Al1 Au1 Ni1 Pd3 (space group P-6m2, No. 187) | PET-OMat-S (machine-learned potential) | elastic constant C11: 240.5 GPa | elastic constant C12: 154.5 GPa | elastic constant C13: 85.63 GPa | elastic constant C33: 293.6 GPa | elastic constant C44: -1.16 GPa
MgSnSe2 (space group P-6m2), on the lattice of MgZnSe2 | PET-MAD-S 1.6 (machine-learned potential) | elastic constant C11: 110.0 GPa | elastic constant C12: 184.6 GPa | elastic constant C13: 35.86 GPa | elastic constant C33: 162.6 GPa | elastic constant C44: 13.78 GPa
Al1 La4 Zn2 (space group R-3m, No. 166) | PET-MAD-S 1.6 (machine-learned potential) | elastic constant C11: 45.23 GPa | elastic constant C12: 41.24 GPa | elastic constant C13: 19.75 GPa | elastic constant C33: 90.11 GPa | elastic constant C44: 20.71 GPa
Au1 Ga1 Ni1 Ti1 (space group F-43m, No. 216) | vdW-DF3-opt1 (remark: doubtful: the cell is unstable against strain in DFT) | elastic constant C11: 153.7 GPa | elastic constant C12: 169.6 GPa | elastic constant C44: 48.62 GPa
U (space group Im-3m, No. 229) | PBEsol (remark: doubtful: the cell is unstable against strain in DFT) | elastic constant C11: 116.6 GPa | elastic constant C12: 177.7 GPa | elastic constant C44: 46.92 GPa
Cu3As (space group Pm-3m) | PBEsol (remark: doubtful: the cell is unstable against strain in DFT) | elastic constant C11: 164.2 GPa | elastic constant C12: 8.21 GPa | elastic constant C44: -5.99 GPa
bcc In | PET-OMat-S (machine-learned potential) | elastic constant C11: 43.32 GPa | elastic constant C12: 35.22 GPa | elastic constant C44: -0.10 GPa
SrAg4Sb4 (space group I4/m) | PET-OMAD-S (machine-learned potential) | elastic constant C11: 55.57 GPa | elastic constant C12: 31.62 GPa | elastic constant C13: 32.31 GPa | elastic constant C33: 91.70 GPa | elastic constant C44: -6.19 GPa